First-principles data

PBE0 gives InAl4P3As2 (Cm) a theoretical widest gap near the Fermi level of 2.713 eV and a theoretical gap between filled and empty levels of 2.713 eV.
DFT-PBEsol predicts that the (11-20) ZnSiCS surface (R3m) (slab thickness = 9.9 Å) has an electron affinity of 4.01 eV.
r2SCAN+D3(BJ) predicts that WMo2S3Se3 (Cm) has a mean spacing of the layers of 6.375 Å.
DFT-PBEsol gives the (10-10) L11 NiCu surface (R-3m) (slab thickness = 5.7 Å) a surface energy of 2.34 J/m².
DFT (LDA) gives Ge incorporated on the Mn sublattice (Ge_Mn) in manganese thiophosphate (MnPS3) (C2/m) (site fraction 1/6) (remark: doubtful: it includes the strain energy of another functional's geometry) a substitution energy of 0.33 eV.
DFT-PBEsol predicts that the (11-20) InGaSb2 surface (P3m1) (slab thickness = 11.1 Å) has an ionization potential of 4.69 eV.
RPBE predicts that In incorporated on the Si sublattice (In_Si) (site 1 of 2) in BaSrSi4 (P-3m1) (site fraction 1/16) has a density of states within about 0.4 eV of the Fermi level of 0.326 states/eV per atom.
DFT-PBE gives a neutral Si-site vacancy (V_Si) in MnSiO4 (Cmmm) (36-atom supercell, referenced to the pure elements) a defect formation energy of 11.48 eV.